Computed values

[DFT (PBE)] tetragonal CaNi2P2 [I4/mmm, #139], at the lattice parameters of YNi2P2: electronic DOS in a window of about ±0.2 eV centered on the Fermi energy = 0.433 states/eV per atom
[PET-OMAD-S (machine-learned potential)] cubic Ag3Br4Rb [Pm-3m, #221] (remark: doubtful: the cell and its end members may not have kept one structure): enthalpy of mixing ΔH_mix from the Fm-3m end members RbBr and AgBr = 150.7 meV/atom
[DFT-LDA] monoclinic niobium diphosphide [C2/m, #12]: calculated bandgap energy = 0.0 eV
[DFT (PBEsol)] hcp osmium, under 4.5 GPa pressure: resistivity ρ at 300 K = 7 μΩ-cm [expt.: Os (hexagonal close packed, P63/mmc) at ambient pressure: resistivity = 9.5 μΩ cm (293 K)]
[PET-MAD-S 1.6 (machine-learned potential)] Ta2NbCN2 [P-6m2]: lowest ω_opt(Γ) (< 0 if imaginary) = 100.6 1/cm
[DFT-LDA] tetragonal C3HfZr2 [I4/mmm, #139]: electronic DOS in a window of about ±0.2 eV centered on the Fermi energy = 0.138 states/eV per atom
[SCAN] cubic trilithium antimonide [Fm-3m, #225], under 3 GPa pressure: calculated bandgap energy = 1.1 eV [expt.: Li3Sb (β, Fm-3m) at ambient pressure: band gap = 1.25 eV]
[DFT-LDA] CsCl-type AlIr, under 5 GPa pressure (remark: doubtful): electronic DOS in a window of about ±0.2 eV centered on the Fermi energy = 0.261 states/eV per atom